Computed values

mBEEF run on ordered Sr0.8Ba0.2S (I4/mmm, No. 139) finished: calculated band gap = 3.17 eV
r2SCAN+D3(BJ)-ATM run on ordered Ba0.5Sr0.5La2CdO5 (I422, No. 97) finished: lowest optical phonon at the zone centre (negative if imaginary) = -41.36 cm⁻¹, mean electronic relative permittivity = 4.476, long-wavelength refractive index (mean over directions) = 2.116, birefringence (extraordinary less ordinary index) = 0.013
r2SCAN+D3(BJ) run on MoReS3Te (P3m1) finished: lattice constant a = 3.199 Å, lattice constant c = 12.96 Å, density = 7.312 g/cm³, mean distance to the nearest neighbour = 2.451 Å
SevenNet-0+D3(BJ) (machine-learned potential) run on TlLaOSe2 (Aem2, No. 39) finished: volume = 23.4 Å³ per atom
HSE06 run on ZnSc2Hf3 (P4/mmm, No. 123) finished: lowest optical phonon at the zone centre (negative if imaginary) = 61.53 cm⁻¹
GGA-PBEsol run on AgMgCl3 (P-31m, No. 162) finished: mean electron effective mass = 0.42 electron masses
CAM-B3LYP run on NbCrSr2O6 (C2/m, No. 12) (remark: not the ground state; without LO-TO splitting) finished: highest zone-center phonon frequency = 870 cm⁻¹
GGA-PBEsol run on Ag2BaSiTe2SSe (Cm, No. 8) (remark: doubtful) finished: mean electronic relative permittivity = 8.879, long-wavelength refractive index (mean over directions) = 2.980
LDA run on ordered CeCoSi1.5Ge1.5 (C2, No. 5) finished: formation energy = -0.70 eV per atom
GGA-PBEsol run on ordered Mg0.5Cd0.5Se0.5Te0.5 (Cc, No. 9) finished: elastic Debye temperature = 184.0 K
HSE06 run on TiZr2In (P4/mmm, No. 123) finished: density of states within about 0.2 eV of the Fermi level = 0.797 states/eV per atom, mean Fermi velocity = 3.446 10⁵ m/s
GGA-PBEsol run on K3Rb3TeS2Se3 (R3, No. 146) finished: volume = 35.6 Å³ per atom
GGA-PBEsol run on Ta3CN2 (P-62m, No. 189) finished: resistivity at 300 K = 20.3 μΩ cm
vdW-DF-C09 run on ZrCu2Sn (Fm-3m) finished: density of states within about 0.2 eV of the Fermi level = 0.422 states/eV per atom, mean Fermi velocity = 4.923 10⁵ m/s, shear modulus (Hill average) = 36.93 GPa, Young's modulus (Hill average) = 101.6 GPa, elastic constant C11 = 160.4 GPa, elastic constant C12 = 123.5 GPa
rSCAN run on Ta2AuMg (P4/mmm), on the lattice of Ta2AuAl finished: density of states within about 0.2 eV of the Fermi level = 0.560 states/eV per atom, mean Fermi velocity = 5.539 10⁵ m/s
MS0 run on VWC2 (P31m, No. 157) finished: density of states within about 0.4 eV of the Fermi level = 0.340 states/eV per atom
r²SCAN run on InKO2 (P63/mmc, No. 194), under biaxial strain of +2% in the (11-20) plane, other dimensions fixed finished: calculated smallest direct gap = 2.675 eV
rev-vdW-DF2 run on SrCuGe3 (I4mm) finished: calculated band gap = 0.00 eV
GGA-PBEsol run on ZnAuAgCl4 (I-4, No. 82) (remark: doubtful: the cell and its end members may not have kept one structure) finished: energy of mixing from Ag2ZnCl4 and Au2ZnCl4 in the I-42m structure = 1.276 meV/atom
B1WC run on AuLiH2 (R-3m, No. 166) finished: calculated band gap = 1.07 eV
GGA-PBEsol run on RbPCl6 (C2/m, No. 12) finished: lattice constant a = 10.46 Å, lattice constant c = 7.644 Å, density = 2.413 g/cm³, mean distance to the nearest neighbour = 2.316 Å, β of the conventional cell = 126.1 °
r²SCAN run on Nb2As (I4/mmm) finished: volume = 17.2 Å³ per atom
MS1 run on InScOSe2 (P4/nmm, No. 129) finished: density of states within about 0.2 eV of the Fermi level = 0.292 states/eV per atom
GGA-PBEsol run on GaZn2AgTe4 (I-42m, No. 121) finished: elastic Debye temperature = 205.6 K